When a P-on-Si substitution in ordered TiPtSn0.5Si0.5 (Pm, monoclinic) (site 1b at 0.12 0.5 0.88) is calculated with r2SCAN with HSE06 band edges (remark: further charges may be stable), the donor level (+1/0) above E_v is 1.42 eV and the donor level (+1/0) below E_c is 0.02 eV. When a Li-on-Zn substitution in ordered ZnGe0.5Si0.5N2 (P21, monoclinic) (site 2a at 0.08 0 0.37) is calculated with r2SCAN with HSE06 band edges (remark: further charges may be stable), the acceptor level (0/-1) above E_v is 0.74 eV and the acceptor level (0/-1) below E_c is 3.42 eV. When Zn on the Be site in Zn2BeO3 (Imm2, orthorhombic) is calculated with DD-RSH-CAM (remark: further charges may be stable), the transition level (+2/0) above E_v is 0.21 eV and the transition level (+2/0) below E_c is 4.95 eV. When W on Nb's site in Li8Nb2O9 (P-1) (site 2i at 0.24 0.13 0.64) is calculated with HSE06, the donor level (+1/0) above E_v is 3.99 eV and the donor level (+1/0) below E_c is 0.95 eV. We ran PBE0 on a Zn-on-Ga substitution in beta-gallium sesquioxide (C2/m, monoclinic) and found that its donor level (+1/0) above E_v is 1.05 eV and its acceptor level (0/-1) above E_v is 1.36 eV. In experiments on Ga2O3 (β, C2/m), the defect level above the valence band is 0.79 eV (film, for Zn, deep acceptor, Zn on Ga site, Mg-Zn co-doped, optical absorption). We ran HSE06 on a S vacancy in NaCl-type strontium monosulfide (remark: further charges may be stable) and found that its double donor level (+2/+1) above E_v is 1.60 eV, its double donor level (+2/+1) below E_c is 1.84 eV, its donor level (+1/0) above E_v is 2.85 eV and its donor level (+1/0) below E_c is 0.59 eV. We ran HSE06 on a Zr-on-Y substitution in yttrium vanadate (YVO4) (I41/amd, tetragonal) (remark: further charges may be stable) and found that its donor level (+1/0) above E_v is 3.65 eV and its donor level (+1/0) below E_c is 0.92 eV. When H on N's site in Si2ON2 (Cmc21) is calculated with HSE06, the transition level (+2/0) above E_v is 1.96 eV, the transition level (+2/0) below E_c is 4.63 eV, the transition level (0/-2) above E_v is 4.96 eV and the transition level (0/-2) below E_c is 1.62 eV. We ran HSE06 on Ga vacancy in AgGaP2Se6 (P-31c) (remark: further charges may be stable) and found that its double acceptor level (-1/-2) above E_v is 0.87 eV, its double acceptor level (-1/-2) below E_c is 0.49 eV, its triple acceptor level (-2/-3) above E_v is 1.30 eV and its triple acceptor level (-2/-3) below E_c is 0.06 eV. We ran r2SCAN with HSE06 band edges on Ba on the Sc site in Ba3Sc4O9 (R-3m, rhombohedral) (site 6c at 0 0 0.16) (remark: further charges may be stable) and found that its acceptor level (0/-1) above E_v is 1.37 eV and its acceptor level (0/-1) below E_c is 3.58 eV. We ran HSE06 on interstitial Hf in HfSnO4 (Cmmm) and found that its transition level (+4/+2) above E_v is 2.66 eV and its transition level (+4/+2) below E_c is 1.46 eV. We ran HSE06 on a Ba vacancy in dibarium magnesium disilicate (Ba2MgSi2O7) (P-421m, tetragonal) (remark: further charges may be stable) and found that its double acceptor level (-1/-2) above E_v is 1.34 eV and its double acceptor level (-1/-2) below E_c is 4.92 eV.